Simulation summary

formula; space group; theory; bulk modulus B_0 [GPa]
Ag4CdHgBr8; Amm2, #38; PET-OMAD-S (machine-learned potential); 10
BaY2SeS2; C2/m, #12; SevenNet-l3i5 (machine-learned potential); 65
HfIr2Ga; Fmmm, #69; PET-OMat-S (machine-learned potential); 213
Pt4Au; C2/m, #12; EAM (force field); 231
B4Te3SeS4; P1; PET-MAD-S 1.6+D3(BJ) (machine-learned potential); 13
LiSbO2; P21/m, #11; SOGGA; 23
LuClBr2; C2/m, #12; PET-MAD-S 1.6+D3(BJ) (machine-learned potential); 11
MgHg4SeTe4; Imm2, #44; PET-MAD-S 1.6 (machine-learned potential); 40
TiNbSb; P4/nmm, #129; PBEsol; 148
Li2CdSiTe2Se2; C2, #5; HSE06; 33
Ti2NbCo; Cmmm, #65; PET-OMat-S (machine-learned potential); 147
sodium hydrogen selenide; Ama2, #40; PBEsol; 11
Sr2Ag3Au3Ga8; Immm, #71; MACE-MPA-0 (machine-learned potential); 57
Co3Se4; C2/m; PBEsol; 116
Na2InGaS4; I-4, #82; r2SCAN; 34
HfAu4Hg; C2/m, #12; PBEsol; 138